Relaxed structures from a DFT study of Sc on Y's site in YAl3N4 (Cm)

They can include metastable forms and reference structures, such as a clean host or a free molecule. Learned potentials proposed many of the starting structures, and made any amorphous part.

A periodic cell (Al27N36ScY8), relaxed in DD-RSH-CAM with forces of up to 0.29 eV/Å left:
72
Lattice="0 -9.8123 0 9.1326 0 5.0285 -8.6343 -4.9061 5.0669" pbc="T T T"
N 0.136 -8.268 1.263
N 0.145 -4.906 1.319
N 0.138 -1.543 1.263
Al 1.837 -8.205 2.057
Al 1.845 -4.904 2.075
Al 1.838 -1.603 2.058
Al -1.321 -8.204 2.424
Al -1.329 -4.907 2.434
Al -1.32 -1.61 2.422
N -1.211 -9.813 3.443
N 4.739 -8.184 3.446
N -1.205 -6.555 3.412
N 4.713 -4.906 3.426
N -1.203 -3.258 3.411
N 4.74 -1.63 3.447
N 1.289 -8.178 3.929
N 1.291 -4.904 3.947
N 1.291 -1.63 3.93
N -4.633 -9.809 3.964
N -4.639 -6.53 3.977
N -4.638 -3.276 3.979
Al 0.401 -6.543 4.447
Al 6.329 -4.906 4.449
Al 0.402 -3.265 4.447
Al -5.525 -11.446 4.477
Al 0.399 -9.811 4.456
Al -5.524 -8.174 4.476
Al 6.352 -8.183 4.469
Al -5.547 -4.904 4.506
Al 6.353 -1.627 4.47
Y -2.705 -9.812 5.048
Y 3.217 -8.176 5.035
Y -2.693 -6.538 5.045
Y 3.216 -4.909 5.041
Y -2.69 -3.276 5.045
Y 3.219 -1.634 5.036
Y -8.619 -11.464 5.059
N -2.568 -11.455 6.384
N 3.347 -9.812 6.368
N -2.567 -8.171 6.385
N 3.334 -6.534 6.393
N -2.542 -4.907 6.408
N 3.336 -3.28 6.392
N -5.83 -11.456 6.526
N 0.1 -9.812 6.506
N -5.831 -8.165 6.526
N 6.017 -8.173 6.505
N 0.106 -6.542 6.507
N -5.788 -4.904 6.541
N 6.014 -4.904 6.501
N 0.109 -3.267 6.508
N 6.018 -1.636 6.504
Al -0.863 -11.448 7.135
Al 5.051 -9.811 7.119
Al -0.862 -8.175 7.136
Al 5.046 -6.537 7.128
Al 5.046 -3.272 7.13
Al -0.836 -4.904 7.156
Al -4.034 -11.458 7.511
Al 1.878 -9.812 7.493
Al -4.034 -8.167 7.511
Al 1.863 -6.534 7.517
Al -4.025 -4.907 7.518
Al 1.865 -3.278 7.516
N 1.999 -11.444 8.48
N 1.999 -8.18 8.481
N 1.922 -4.906 8.567
N -1.413 -11.443 9.008
N -1.415 -8.179 9.008
N -1.326 -4.904 9.059
Y 0.513 -8.156 10.085
Sc 0.497 -4.906 10.091

A periodic cell (Al27N36ScY8, charge +1, net moment 1 μB), relaxed in DD-RSH-CAM with forces of up to 0.13 eV/Å left:
72
Lattice="0 -9.8123 0 9.1326 0 5.0285 -8.6343 -4.9061 5.0669" pbc="T T T"
Y 0.007 -6.586 0.009
N 0.139 -8.312 1.242
N 0.113 -1.575 1.25
N 0.121 -4.956 1.417
Al 1.841 -8.219 2.055
Al 1.885 -4.916 2.12
Al 1.818 -1.61 2.057
Al -1.334 -8.266 2.355
Al -1.424 -4.806 2.409
Al -1.34 -1.603 2.424
N -1.099 -6.517 3.279
N -1.222 -9.798 3.443
N 4.746 -8.195 3.43
N 4.717 -4.899 3.41
N -1.226 -3.243 3.434
N 4.739 -1.636 3.451
N 1.298 -8.172 3.928
N 1.271 -1.625 3.926
N -4.651 -13.08 3.986
N -4.644 -9.81 3.968
N -4.583 -6.532 3.994
N 1.329 -4.89 3.978
Al 6.332 -4.901 4.425
Al -5.539 -11.442 4.478
Al 0.395 -9.803 4.456
Al -5.512 -8.167 4.479
Al 6.356 -8.185 4.45
Al 0.495 -6.529 4.476
Al -5.536 -4.91 4.51
Al 0.4 -3.261 4.46
Al 6.355 -1.631 4.47
Y 3.234 -8.172 5.027
Y -2.595 -6.535 5.005
Y 3.203 -1.638 5.026
Y -2.718 -13.083 5.065
Y -2.72 -9.81 5.052
Y -8.603 -8.21 5.08
Y 3.258 -4.89 5.061
N -2.566 -11.447 6.39
N 3.34 -9.809 6.365
N -2.571 -8.14 6.365
N 3.339 -6.538 6.396
N -2.554 -4.943 6.385
N 3.324 -3.257 6.4
N -5.844 -11.46 6.533
N 0.097 -9.803 6.501
N -5.855 -8.175 6.523
N 6.018 -8.176 6.502
N 0.096 -6.541 6.476
N -5.801 -4.917 6.543
N 5.99 -4.883 6.497
N 0.096 -3.268 6.509
N 6.013 -1.628 6.506
Al -0.858 -11.442 7.134
Al 5.036 -9.814 7.125
Al -0.862 -8.177 7.131
Al 5.042 -6.54 7.133
Al -0.843 -4.902 7.15
Al 5.023 -3.241 7.143
Al -4.031 -11.46 7.513
Al 1.873 -9.808 7.49
Al -4.036 -8.155 7.501
Al 1.866 -6.538 7.511
Al -4.032 -4.927 7.507
Al 1.856 -3.274 7.518
N 1.975 -11.436 8.492
N 1.994 -8.172 8.491
N 1.934 -4.915 8.555
N -1.405 -11.439 9.012
N -1.387 -8.178 9.009
N -1.327 -4.907 9.047
Sc 0.503 -4.944 10.059
